Computed values

diffusion of the pair of substitutional Ti and a vacancy on Si sites along the (110) twin boundary in MnP-type NiSi by RPBE (remark: not checked against measurements) → E<sub>seg</sub> relative to the same defect in bulk NiSi (negative = bound) -1.31 eV